Simulation summary

Crystal, System, Functional, Remark, Distance from the attacked As to the leaving Se [Å], Distance from the attacked As to the molecule's Cl [Å], Distance from the molecule's Cl to the transferred H [Å], Distance from the leaving Se to the transferred H [Å]
glassy As2Se3, "reaction As-Se + HCl → As-Cl + H-Se of one molecule with one As-Se bond, pre-reaction complex at one 2.42 Å bond chosen for a low-energy transition state, attacked As bonded to 3 Se, leaving Se bonded to 2 As, As–Se–As angle 105°", r²SCAN+rVV10, a learned potential made the glass, 2.43, 3.23, 1.36, 4.80